Calculated properties

Calculations on the reaction Si-O + NH3 → Si-NH2 + H-O of one molecule with one Si-O bond in amorphous HfSiO4 (at one 1.62 Å bond picked as typical, with the attacked Si bonded to 4 O, and the leaving O to 2 Si at an angle of 133° to the bond) with transition-state theory on r2SCAN+rVV10 (remark: not checked against measurements; a learned potential made the glass; other bonds change too; the search is unsure in glasses with a metal; includes the molecule's move from another atom, where it may react more easily; a higher saddle may lie on the way; the search may have missed a lower form; no tunnelling or back reaction) yield a log10 of the rate constant in s⁻¹ (once the molecule is beside the bond, 400 °C) of 1.9 and a log10 of the rate constant in s⁻¹ (once the molecule is beside the bond, 900 °C) of 6.5.
With r2SCAN+rVV10 + harmonic transition-state theory on rescaled rev-vdW-DF2 geometries and vibrations, we obtain for H diffusion into the Ru(101̄0) surface (the most weakly bound atom of an adsorbed layer of 14.4 H atoms/nm² (10 per cell), with the others left on the surface, from its most stable site on the surface to that up to 2.15 Å deep, no tunneling) (remark: not checked against measurements; the saddle leads to a state with another adatom moved) a log10 of the rate constant in s⁻¹ (200 °C) of -0.5, a log10 of the rate constant in s⁻¹ (300 °C) of 1.9 and a log10 of the rate constant in s⁻¹ (400 °C) of 3.5.